AlAs0.5P0.5/In0.0625Ga0.9375As0.1875P0.8125 on AlAs0.5P0.5(001)
functional: HSE06 + SOC
electron barrier from the first layer into the second: 0.365 eV
hole barrier from the first layer into the second: -0.469 eV
theoretical first layer's gap: 2.06 eV
theoretical second layer's gap: 1.96 eV

GaAs/GaP interface, (110) orientation, at the in-plane lattice constant of GaAs0.5625P0.4375
functional: HSE06 + SOC
electron barrier from the first layer into the second: 0.130 eV
hole barrier from the first layer into the second: 0.533 eV
theoretical first layer's gap: 1.42 eV
theoretical second layer's gap: 2.08 eV

GaAs/Al0.0625Ga0.9375As0.625P0.375 interface, (001) orientation, at the in-plane lattice constant of GaAs
functional: HSE06 + SOC
electron barrier from the first layer into the second: 0.224 eV
hole barrier from the first layer into the second: 0.141 eV
theoretical first layer's gap: 1.30 eV
theoretical second layer's gap: 1.67 eV

CdSe/CdSe1−xTex (x = 0.125) interface, (001) orientation, at the in-plane lattice constant of CdSe
functional: HSE06 + SOC
electron barrier from the first layer into the second: 0.0402 eV
hole barrier from the first layer into the second: -0.196 eV
theoretical first layer's gap: 1.39 eV
theoretical second layer's gap: 1.23 eV